HSE06 on r2SCAN geometries run on amorphous InGaZnO₄ cooled from the melt at 270 K/ps, O atom (bonded to 2 In and 1 Zn at 1.91 to 2.16 Å), defect-free, quenched sample 5 (remark: such values missed their lab check; a learned potential made the glass) finished: ¹⁷O NMR quadrupolar coupling parameter C_Q = 2.38 MHz